{"compound": "NCCN(a) → CCN(a) + N(a) on the Ru(10-15) facet", "method": "optB88-vdW//rev-vdW-DF2", "remark": "not checked against measurements", "reaction energy at infinite separation of the adsorbed species [eV]": -1.21}
{"compound": "pristine Mo(110)", "system": "reaction Mo(CO)6 → Mo(CO)5* + CO* at a full inhibitor layer of benzotriazole (bound by benzotriazole → C6H5N3*; 2.0 per nm²), lateral cell area: 1.54 nm²", "method": "rev-vdW-DF2//r2SCAN+rVV10", "remark": "not checked against measurements; the inhibitors move aside, over an unknown barrier", "ΔE_rxn (separated reactants → adsorbed products) [eV]": -1.60}